Calculated properties

Sn5CdO6 (Pmm2), +1% biaxial strain parallel to (001); PBE+D3(BJ) (remark: doubtful); average DOS within approximately ±0.4 eV of the Fermi level: 0.122 states/eV per atom
GeSiO4 (Cmmm), +4.5% shear strain between [001] and [010]; HSE06@PBE; calculated E_g: 4.59 eV
zinc-blende HfC (F-43m), [111] axis strained uniaxially by +1.2%; rev-vdW-DF2 (remark: without LO-TO splitting); highest phonon wavenumber at q = 0 (without LO–TO splitting): 559 cm⁻¹
BiFeO3 (R3c), -1% biaxial strain in the (0001) plane; PBE (remark: not the ground state); total magnetic moment per atom: 0.80 μ_B/atom [measured: BiFeO3 (perovskite): saturation moment per atom = 0.01 μB (in a saturating field, 5 K, weak ferromagnetism of canted antiferromagnet, epitaxial film, SQUID magnetometry)]